According to HSE06 hybrid DFT, a substitutional Se impurity at the S site in galena (lead sulfide) (12.5% Se) (remark: doubtful) has a ΔV$_{atom}$/V$_{atom}$ of 1.317 %.
At the r2SCAN meta-GGA level, the Ti$_2$HfC$_2$ (11$\bar{2}$0) surface [No. 166] (9.4 Å film) shows an electron work function of 3.22 eV.
According to HSE06 hybrid DFT, a substitutional Ga impurity at the Hg site in ZnHgMg$_2$Te$_4$ [No. 115] (1 in 4) (remark: doubtful) has a total spin magnetic moment of the cell of 0.500 μ_B and a highest spin magnetic moment among all atomic sites of 0.131 μ_B.
At the GGA-PBEsol level, a substitutional Pt impurity at the Co site (11-fold site) in Sn$_2$Co$_2$Cu [No. 13] (1 in 12) (remark: doubtful: it relaxed to a cell whose proportions differ from the given one's by over 8%) shows a density of states within about 0.4 eV of the Fermi energy of 0.689 states/eV per atom, a near-E$_F$ spin polarization of -9.81 %, a total spin magnetic moment of the cell of 2.547 μ_B and a highest spin magnetic moment among all atomic sites of 0.378 μ_B.
According to HSE06 hybrid DFT, the In$_2$NiPd (110) surface [No. 225] (9.0 Å film) has a calculated VBM–CBM gap of 0.00 eV.
At the PBEsol+DMFT level, the AlCo$_3$Ti$_2$ (100) surface [No. 65] (6.2 Å film) shows a largest long-lived d-shell local moment in the paramagnetic state of 0.340 μ_B, a largest instantaneous d-shell magnetic moment of 1.628 μ_B and a mass enhancement factor of 1.407.
According to AM05, a substitutional Ru impurity at the Ti site in Heusler AlCu$_2$Ti (1 in 8) (remark: doubtful: it includes the strain energy of another functional's geometry) has a substitution energy E$_{sub}$ of 1.85 eV.
At the BEEF-vdW level, the (010) surface of CsSnF2Br [Cm] (3.6 Å film) shows an electron affinity χ of 2.54 eV.